Calculated properties

formula	symmetry	system	functional	remark	cell spin magnetic moment [μB]	maximum local spin moment [μB]
RbScTe2	P63/mmc	neutral Rb interstitial, 32-atom cell	DFT-PBEsol	doubtful	0.245	0.021
LaNi2O4	C2/c	Y substituting for La, 1 in 4	N12	-	4	0.410
TaNbO5	C2, no. 5	neutral Nb vacancy (VNb), 28-site supercell	optB88-vdW	-	1	0.393
B20 iron monosilicide	-	Zn substitutional on Si (ZnSi), 1-in-16 replacement	DFT-r2SCAN	doubtful: the moment doesn't fit the electron count, so bands are partly filled on this k-mesh	19.56	1.851